How well do first-principles methods describe Ni13Ga3Ge6 (P3121)?

Density
- calculated, DFT-r2SCAN: 8.87 g/cm³
- experiment: 8.74 g/cm³ (X-ray density, X-ray diffraction)